First-principles data

Formula; Space group; Case; Method; Remark; Solute–vacancy binding energy (positive = attractive) [eV]
Ni2Al3; P-3m1; Pt migration by the vacancy mechanism, on Al's site, paired with a vacancy of Al; r²SCAN; "not checked against measurements; the host rearranges differently round the pair and the lone vacancy; in the lowest pair an atom of Ni has filled the Al vacancy and left its own site empty"; 0.42
RuTi; #221; vacancy-mediated migration of Sb, replacing ruthenium, with a ruthenium-site vacancy as its partner; RPBE on r²SCAN geometries; "not checked against measurements; a structure wasn't relaxed in its final electronic state"; 0.30
Mo3Al; Pm-3n; Ni migration by the vacancy mechanism, on Mo's site, paired with a vacancy of Mo; r²SCAN; not checked against measurements; 0.52
Al3Nb; #139; vacancy-mediated migration of Cd, replacing aluminum, with an aluminum-site vacancy as its partner; PBEsol on r²SCAN geometries; not checked against measurements; -0.07
IrO2; #136; vacancy-mediated migration of Mn, replacing iridium, with an iridium-site vacancy as its partner; r²SCAN; not checked against measurements; 0.07
Al2Cu; #140; vacancy-mediated migration of Sc, replacing aluminum, with an aluminum-site vacancy as its partner; PBEsol on r²SCAN geometries; not checked against measurements; 1.18
N3Nb4; #139; vacancy-mediated migration of Os, replacing niobium, with a niobium-site vacancy as its partner; PBEsol on r²SCAN geometries; not checked against measurements; 0.23
TaN; P-62m; Sn migration by the vacancy mechanism, on Ta's site, paired with a vacancy of Ta; r²SCAN; "not checked against measurements; may not be converged with the cell's size"; -0.12
N2TaTi; #141; vacancy-mediated migration of Si, ordered compound, not a random alloy, X_N–V_N pair (X = migrating atom); RPBE on r²SCAN geometries; not checked against measurements; 0.47
Al3Ru2; #139; vacancy-mediated migration of Na, replacing ruthenium, with a ruthenium-site vacancy as its partner; optB86b-vdW on r²SCAN geometries; not checked against measurements; 0.75
MoP; #187; vacancy-mediated migration of In, replacing molybdenum, with a molybdenum-site vacancy as its partner; RPBE on r²SCAN geometries; "not checked against measurements; a structure wasn't relaxed in its final electronic state"; 0.38
Ni3Si; #221; vacancy-mediated migration of Ag, replacing nickel, with a nickel-site vacancy as its partner; r²SCAN; not checked against measurements; 0.37
IrSi; #62; vacancy-mediated migration of Ga, Si-site species + V_Si pair, cell setting with b < a < c; PBEsol on r²SCAN geometries; not checked against measurements; 0.09
Si2W; #139; vacancy-mediated migration of Zr, replacing tungsten, with a tungsten-site vacancy as its partner; RPBE on r²SCAN geometries; "not checked against measurements; may not be converged with the cell's size"; 0.07
RuSi; Pm-3m; Ta migration by the vacancy mechanism, on Si's site, paired with a vacancy of Si; r²SCAN; "not checked against measurements; may not be converged with the cell's size"; 0.31